| Compound | System | Functional | Remark | Harmonic wavenumber [cm-1] |
|---|---|---|---|---|
| α-cristobalite SiO2(101) with 4.9 single silanols per nm² | band of the symmetric N-C stretch of CH3 bonded to N (mixed with the rock of CH3 bonded to N; Si-N stretch of N bonded to two C and Si; the higher in wavenumber of 2 such; one mode per cell) at the reacting site after the step Hf-O-H* + SiH(NMe2)3 → Hf-O-SiH(NMe2)2* + HNMe2 (earlier: HfCl4 binds at O-H and loses Cl as HCl, then H2O replaces the grafted group's Cl with OH, releasing HCl (three times)), 1.6 nm² cell | PBEsol | such values missed their lab check in r2SCAN+rVV10; the product may have lower forms | 999 |